Computed values

1. tantalum phosphide in No. 109, Sn substituting for Ta, substituted fraction x = 1/18: PET-OMat-S (machine-learned potential) substitution energy E_sub 4.3 eV
2. Ca2Cu3ZnGa4 in No. 115, Ge substituting for Ga (site 3 of 3), substituted fraction x = 1/16: DFT (r2SCAN) (remark: doubtful: the cells may differ in a second way, such as a distortion that only some of them made, so their differences needn't come from the stated change) substitution energy E_sub -0.3 eV
3. β-NiMn, Cd substituting for Mn, substituted fraction x = 1/16: DFT-PBEsol substitution energy E_sub 0.1 eV
4. ordered Ga1.5Al0.5Se0.5Te2.5 in No. 8, As substituting for Te (site 2 of 5), substituted fraction x = 1/15: PET-OMat-S (machine-learned potential) substitution energy E_sub 0.5 eV